First-principles data

We ran r2SCAN meta-GGA on MgZn2-type Re2Sc and found that its total magnetic moment per atom is 0.00 μB/atom.